[r2SCAN+rVV10] Rb₃Mg₂HgCl₉ (space group P-3m1, No. 164): E_above_hull = 24 meV per atom, E_coh = 3.25 eV per atom, density = 3.51 g cm⁻³, formation energy E_f calculated with spin–orbit coupling (SOC) = -2.003 eV per atom